First-principles data

| Formula | Symmetry | Method | Computed band-gap energy [eV] |
|---|---|---|---|
| Zr₃SiO₈ | No. 121 | hybrid DFT (HSE06) | 5.66 |
| Mn₂Si₂O₈Te | No. 8 | r2SCAN+U | 2.88 |